Calculated properties

With DFT-HSE06, we obtain for tetragonal Bi5Eu2In in I4/mmm (remark: not the ground state) an aggregate shear-wave velocity VS of 1.235 km s⁻¹ and an elastic-constant Debye temperature TD of 132.0 K.